DFT results

Calculations on Ni<sub>4</sub>Hf<sub>3</sub>Ge<sub>2</sub>Si<sub>2</sub> (C2/m) with HSE06 hybrid DFT yield a density of states N(E) averaged over approximately E<sub>F</sub> ± 0.4 eV of 0.248 states/eV per atom.

Calculations on a neutral C vacancy (next to 6 W) in TaWC (P-3m1) (48-atom cell, from the pure elements) with HSE06 hybrid DFT (remark: doubtful: it includes the strain energy of another functional's geometry) yield a defect formation energy of 0.48 eV.

Calculations on the neutral H interstitial in Cu<sub>6</sub>CaO<sub>8</sub> (Fm-3m) (30-atom cell) with r2SCAN meta-GGA yield a maximum atomic displacement in the host lattice of 0.150 Å.

With r2SCAN+rVV10, we obtain for a substitutional Lu impurity at the Ba site (6-fold site) in MoBa<sub>3</sub>O<sub>6</sub> (C2/m) (1 in 12) a total magnetic moment per cell of 1 Bohr magnetons and a maximum local spin moment of 0.290 Bohr magnetons.